{"formula": "amorphous SiO₂ with 4.1 OH/nm²", "case": "band of the O-H stretch of OH bonded to Hf (one mode per cell) at the reacting site after the step (O)2HfCl2* + H2O → (O)2HfCl(OH)* + HCl (earlier: HfCl4 binds at O-H and loses Cl as HCl, then the grafted group loses Cl as HCl to another O-H), supercell cross-section 1.5 nm²", "xc": "r²SCAN+rVV10", "remark": "such values missed their lab check in r2SCAN+rVV10; one small patch, and a learned potential made the glass; the product may have lower forms", "harmonic wavenumber [cm-1]": 3880, "anharmonic wavenumber (Morse estimate) [cm-1]": 3695, "harmonic wavenumber with D in place of H [cm-1]": 2828}